DFT results

Compound; Symmetry; System; Functional; Remark; Result
orthorhombic zirconium(IV) oxide; #29; rhenium substituting for zirconium (Re_Zr); r²SCAN with HSE06 band edges; "spin-orbit coupling matters here, and is left out; less sure for a partly filled d or f shell; a charge may not be stable; the host's gap may be too narrow"; "double acceptor level (-/2-) above Ev 4.57 eV; double acceptor level (-/2-) below Ec 0.92 eV; triple acceptor level (2-/3-) above Ev 4.58 eV; triple acceptor level (2-/3-) below Ec 0.92 eV"
single Cu adatom at an A-type step on Cu(111) with Mg in every other edge site; -; -; transition-state theory on RPBE with r²SCAN+rVV10's prefactor; "the same calculation in r2SCAN+rVV10 missed its lab check on barriers; the adatom is metastable, as it's lower once it enters or rearranges the surface; the added element's arrangement is assumed"; single-path rate of terrace migration by hopping at 25 °C 7.1e+10 s⁻¹
gaseous BCl3; -; -; PBE0-D3(BJ); -; R(B-Cl) 1.74 Å
one Au atom on free-standing monolayer 1H-MoSe2 with one Se vacancy in the upper face; -; at the transition state for passing through; r²SCAN+rVV10; -; "height above the mid-plane of the sheet -1.61 Å; Bader charge of Au -0.29 e; Au magnetic moment (Hirshfeld) 0.04 μ_B; total spin moment of the cell 1 μ_B; r_min(Au–Se) 2.33 Å; r_min(Au–Mo) 2.53 Å"
(0001) surface of wurtzite (P63mc) AlN; -; with water at a chemical potential of -1.5 eV from a free molecule's energy at 0 K, lowest termination found, mean of both sides, with OH⁻ added on the polarization's positive face and H⁺ added on its negative one; r²SCAN+rVV10; not checked against measurements; water coverage 4.5 H2O per nm²
SiCH3 on the (0001) surface of cobalt; -; -; r²SCAN+rVV10//rev-vdW-DF2; the same calculation in rev-vdW-DF2 missed its lab check; ΔEf (vs. CH4(g), SiH4(g), H2(g)) -0.66 eV
model native oxide of Cu: Cu2O(100), bridging OH coverage 5.6 per nm²; -; reaction O-H* + WCl5 → O-WCl4* + HCl, 1.43 nm² supercell, gas pressure 10 Pa; transition-state theory on rev-vdW-DF2//r²SCAN+rVV10; "this method missed its lab check on sticking probabilities; a lower, reacted state exists; an electron probably moves on adsorption; includes a rearrangement of the surface; with estimated vibrations"; "log10 of the net rate per site in s⁻¹ at 150 °C, for this reaction in the absence of competing ones 4.1; log10 of the net rate per site in s⁻¹ at 250 °C, for this reaction in the absence of competing ones 4.1; log10 of the net rate per site in s⁻¹ at 350 °C, for this reaction in the absence of competing ones 4.0; log10 of the net rate per site in s⁻¹ at 450 °C, for this reaction in the absence of competing ones 4.0"
In-doped wurtzite Ga0.75Sc0.25N with In on 4.17% of cation sites; -; σ = 0, single SQS configuration, Ga34Sc12In2N48; LDA; the same calculation in r2SCAN+rVV10 missed its lab check; "ion-clamped dielectric constant perpendicular to c 6.11; high-frequency relative permittivity ε∞ along c 6.29"
gas-phase reaction SnMe2(NMe2)2 → SnMe(NMe2)2 + Me; -; -; a collision-limit estimate on ωB97M-V//PBE0-D3(BJ); not checked against measurements; "common logarithm of an upper bound on the high-pressure-limit rate constant in s⁻¹ at 200 °C -12.0; common logarithm of an upper bound on the high-pressure-limit rate constant in s⁻¹ at 300 °C -6.7; common logarithm of an upper bound on the high-pressure-limit rate constant in s⁻¹ at 400 °C -2.9"
isolated system of one neutral copper atom and one neutral osmium atom; -; state: lowest found, energy reference: free atoms; scalar-relativistic CCSD(T); "not checked against measurements; lacks spin-orbit coupling, which matters here"; "interaction energy at a separation of 1 Å 153.2 eV; interaction energy at a separation of 1.1 Å 94.04 eV; interaction energy at a separation of 1.2 Å 58.12 eV; interaction energy at a separation of 1.3 Å 36.13 eV; interaction energy at a separation of 1.4 Å 22.63 eV; interaction energy at a separation of 1.5 Å 14.26 eV"
amorphous ternary oxide containing indium and gallium in a mole ratio of 2 to 1; -; "O atom (bonded to 1 In and 2 Ga; 2.58 Å from the defect) at an O vacancy holding two H (charge +2; as one H on metal and a hydroxyl; the missing O was bonded to 3 In and 1 Ga; nearest metals In at 2.1 Å, Ga at 2.1 Å, In at 2.4 Å, In at 2.6 Å and In at 3.3 Å)"; HSE06 on r²SCAN geometries; "such values missed their lab check; a learned potential made the glass"; ¹⁷O NMR quadrupolar coupling parameter C_Q 5.49 MHz
loss of one H atom from adsorbed SiH2 to the surface, forming SiH* and H*, on Si-terminated Mo3Si(110); -; -; RPBE//rev-vdW-DF2; not checked against measurements; reaction energy relative to isolated adsorbed species, without coadsorbate interactions 0.28 eV
amorphous In2O3; -; "O vacancy holding one H (charge 0; as H on metal; the missing O was bonded to 3 In; nearest metals In at 2.1 Å, In at 2.5 Å, In at 2.5 Å, In at 3.3 Å and In at 3.6 Å)"; HSE06 on r²SCAN geometries; "not checked against measurements; a learned potential made the glass; it may ionize in a larger cell; this form is never the stable one in HSE06"; "second-moment width √M2 of the full In, Ga and H ESR hyperfine envelope 543.4 mT; rms EPR linewidth ΔB_rms (whole pattern, In, Ga and H hyperfine structure, top-contributing nucleus left out) 47.0 mT; unpaired-spin participation ratio relative to the cell size (about 180 atoms) 0.028"
the reaction ring-C6* → chain-C6* on Mo(110); -; chain-C6: a chain of bare carbon atoms, ring-C6: a ring of bare carbon atoms; rev-vdW-DF2; "the saddle has no imaginary mode on a rigid slab; the barrier may be too low, as DFT didn't follow the whole path"; "C···C distance in the TS, breaking bond 2.15 Å; q_Bader(ads) at the TS -2.96 e; zero-point energy correction to the forward activation energy -0.06 eV"
melt-quenched amorphous InGaZnO4 (quench rate 3 K/ps); -; O atom (bonded to 2 In and 1 Zn at 1.97 to 2.17 Å), pristine, quenched model 1; HSE06 on r²SCAN geometries; "such values missed their lab check; a learned potential made the glass"; ¹⁷O NMR quadrupolar coupling parameter C_Q 4.56 MHz
single Bi atom on freestanding monolayer h-BN with a divacancy; -; adsorption geometry, 70-atom sheet under periodic boundary conditions; r²SCAN+rVV10; -; "HOMO level, with the atom-side vacuum level as zero -4.23 eV; E_LUMO − E_vac (atom side) -3.09 eV"